{"compound": "Ti5N2", "space_group": "C2/c", "system": "(510) surface", "method": "PBEsol", "work function [eV]": 4.09}